At the HSE06 level, Ge2SiTi3W3 (P-62m, no. 189) shows a Debye temperature derived from elastic moduli of 403.2 K.

According to PBEsol, BeGeHgS4 (I-4, no. 82) has a Debye temperature derived from elastic moduli of 285.1 K.

According to SevenNet-0 (machine-learned potential), CsF7Lu2 (Cmmm, no. 65) has a Debye temperature derived from elastic moduli of 308.3 K.

According to PBEsol, Co2Mo (Cmcm, no. 63) has a Debye temperature derived from elastic moduli of 532.0 K.

According to PBEsol, HgMgS4Zn2 (P3m1, no. 156) has a Debye temperature derived from elastic moduli of 266.0 K.

According to PBEsol, KGaF3 (P-1) has a Debye temperature derived from elastic moduli of 207.2 K.

At the PBEsol level, Ag2MgS4Si (P-42m, no. 111) shows a Debye temperature derived from elastic moduli of 263.7 K.

At the PET-OMAD-S (machine-learned potential) level, Au2PtZn (I4/mmm, no. 139) shows a Debye temperature derived from elastic moduli of 202.7 K.

At the PBEsol level, HfPt4Ta (Pmmm, no. 47) shows a Debye temperature derived from elastic moduli of 269.8 K.

At the PET-OMAD-S (machine-learned potential) level, Ag3S2SbTe2 (C2, no. 5) shows a Debye temperature derived from elastic moduli of 158.9 K.

At the PBEsol level, SnSiO3 (R-3) shows a Debye temperature derived from elastic moduli of 396.1 K.

According to PET-OMAD-S (machine-learned potential), Al2AsB2PSb2 (C2, no. 5) has a Debye temperature derived from elastic moduli of 399.0 K.

At the PET-MAD-S 1.6 (machine-learned potential) level, PdTa2 (Fmmm, no. 69) shows a Debye temperature derived from elastic moduli of 271.0 K.

According to HSE06, CsIn2 (Imma, no. 74) has a Debye temperature derived from elastic moduli of 117.3 K.

At the PBEsol level, ordered CdSe0.2Te0.8 (I-4m2, no. 119) shows a Debye temperature derived from elastic moduli of 163.8 K.

According to PBEsol, ClI2K3 (P-3m1, no. 164) has a Debye temperature derived from elastic moduli of 153.3 K.

According to PBEsol, iridarsenite (As2Ir) (P21/c, no. 14) has a Debye temperature derived from elastic moduli of 396.0 K.

At the SOGGA level, Se2Sr3Te (P-3m1, no. 164) shows a Debye temperature derived from elastic moduli of 245.1 K.

According to PBEsol, AlGa3N2P2 (Cmm2, no. 35) has a Debye temperature derived from elastic moduli of 512.8 K.

At the PBEsol level, CuPdS2 (Pmna, no. 53) shows a Debye temperature derived from elastic moduli of 201.8 K.

At the r2SCAN level, O5Pb2W (C2/c, no. 15) shows a Debye temperature derived from elastic moduli of 244.8 K.

At the HSE06 level, AsCu2LiS4 (I-42m, no. 121) shows a Debye temperature derived from elastic moduli of 332.9 K.

According to PBEsol, AuCu (P-6m2, no. 187) has a Debye temperature derived from elastic moduli of 222.0 K.

At the PBEsol level, BiLiSr (P63/mmc, no. 194) shows a Debye temperature derived from elastic moduli of 227.7 K.